Computed values

*AlHF2 → *AlF2 + *H over Mo(110) / rev-vdW-DF2 (remark: this method missed its lab check) / Ea,app (from the gas-phase reactant) -2.41 eV
the reaction C2H4* → CH2CH* + H* on Ir(111) precovered with 7.8 CH per nm², 1.03 nm² cell / optB88-vdW//rev-vdW-DF2 (remark: the same calculation in rev-vdW-DF2 missed its lab check on clean surfaces' barriers; any barrier to entering the layer is left out) / Ea,app (from the gas-phase reactant) -0.28 eV
the reaction Ru(PhEt)(chd)* → Ru(cyclo[CH2CHCHCHCHCH])(PhEt)* + H* on Ru(0001) precovered with 7.5 NH per nm², 1.59 nm² cell, PhEt: ethylbenzene, chd: 1,3-cyclohexadiene / optB88-vdW//rev-vdW-DF2 (remark: the same calculation in rev-vdW-DF2 missed its lab check on clean surfaces' barriers; any barrier to entering the layer is left out) / Ea,app (from the gas-phase reactant) -0.28 eV
the reaction SiH4* → SiH3* + H* on Si-terminated tetragonal MoSi2(112) precovered with 16.9 Si per nm², 1.24 nm² cell / r2SCAN+rVV10//rev-vdW-DF2 (remark: the same calculation in rev-vdW-DF2 missed its lab check on clean surfaces' barriers; the layer has a lower arrangement that the search missed; the surface itself rearranges; counts from the reactant's rearranged layer) / Ea,app (from the gas-phase reactant) 0.16 eV
the reaction Rh(acac)(cod)* → Rh(CH3C(O)CHC(CH2)O)(cod)* + H* on Rh(111) precovered with 5.1 H per nm², 1.57 nm² cell, acac: acetylacetonate, cod: 1,5-cyclooctadiene / r2SCAN+rVV10//rev-vdW-DF2 (remark: the same calculation in rev-vdW-DF2 missed its lab check on clean surfaces' barriers; any barrier to entering the layer is left out; the slab's lower magnetic state isn't used) / Ea,app (from the gas-phase reactant) -2.90 eV
reaction AlI* → Al* + I* on Al/Ni-terminated NiAl(110) precovered with 3.2 I per nm², supercell area of 0.94 nm² / r2SCAN+rVV10//rev-vdW-DF2 (remark: the same calculation in rev-vdW-DF2 missed its lab check on clean surfaces' barriers; the barrier may be too high, as the path starts above the reactants' lowest state; any barrier to entering the layer is left out; an earlier saddle may be higher) / Ea,app (from the gas-phase reactant) -1.53 eV
the reaction SiH3Cl* → SiH2Cl* + H* on Si-terminated C54-TiSi2(111) precovered with 10.3 Cl per nm², 1.36 nm² cell / optB88-vdW//rev-vdW-DF2 (remark: the same calculation in rev-vdW-DF2 missed its lab check on clean surfaces' barriers; the layer has a lower arrangement that the search missed; the surface itself rearranges; counts from the reactant's rearranged layer; the top may be too high, as its layer is in a higher form than the reactant's; may include a further rebuilding of the surface) / Ea,app (from the gas-phase reactant) 0.97 eV